DFT results

compound	space group	system	theory	result
Fe2Pd6Cu	Fmmm	(010) surface plane	the study of adsorption in BEEF-vdW (on RPBE's structures)	BEEF-vdW ensemble standard deviation of the OH adsorption energy 0.24 eV
CoAs2O6	P-31m	(10-11) surface	r2SCAN+U+rVV10	surface energy per unit area 1.3 J m⁻²
FeGaAl	Pmmm	-	DFT-r2SCAN	atomic volume 15 Å³/atom
Ba3PbBr4F4	P4mm	-	HSE06+D3	computed lowest direct bandgap 5.03 eV; computed Eg (with SOC) 4.26 eV; volumetric mass density 5.92 g/cm^3; ΔE vs. competing phases 9 meV atom⁻¹